Computed values

compound	space group	system	theory	γ_surf [J/m2]
InTa3 (110) surface	P4/mmm, No. 123	9.6 Å film	r2SCAN	2.06